| Crystal | Symmetry | Method | Result |
|---|---|---|---|
| monoclinic barium orthotitanate | - | r2SCAN meta-GGA | rms displacement u_rms of O along [100] at T = 298 K 0.124 Å; root-mean-square displacement of oxygen atoms along b at 298 K 0.115 Å; rms displacement of O along c at 298 K 0.126 Å |
| Ni₂Sc₃Si₃ | Cmcm, no. 63 | r2SCAN meta-GGA | rms displacement u_rms of Sc along [100] at T = 298 K 0.076 Å; root-mean-square displacement of scandium atoms along b at 298 K 0.072 Å; rms displacement of Sc along c at 298 K 0.069 Å; rms displacement u_rms of Ni along [100] at T = 298 K 0.070 Å; root-mean-square displacement of nickel atoms along b at 298 K 0.077 Å; rms displacement of Ni along c at 298 K 0.089 Å |
| MnNiSe₂ | P3̄m1, no. 164 | r2SCAN meta-GGA | rms displacement of Ni along c at 298 K 0.099 Å; Ni RMS displacement ⊥ c at 298 K 0.093 Å; rms displacement of Mn along c at 298 K 0.097 Å; Mn RMS displacement ⊥ c at 298 K 0.107 Å; rms displacement of Se along c at 298 K 0.091 Å; Se RMS displacement ⊥ c at 298 K 0.085 Å |
| Y₂O₂Se (yttrium oxyselenide) | P3̄m1, no. 164 | r2SCAN meta-GGA | rms displacement of Y along c at 298 K 0.065 Å; Y RMS displacement ⊥ c at 298 K 0.065 Å; rms displacement of O along c at 298 K 0.073 Å; O RMS displacement ⊥ c at 298 K 0.077 Å; rms displacement of Se along c at 298 K 0.068 Å; Se RMS displacement ⊥ c at 298 K 0.075 Å |